Calculations on double perovskite Ba2ZnMoO6 with DFT (PBEsol) yield a static εr of 36.7.

Calculations on rhombohedral Sn5Bi3 [R3m, No. 160] with DFT (PBEsol) yield an electronic density of states near the Fermi level (within about 0.2 eV) of 0.505 states/eV per atom.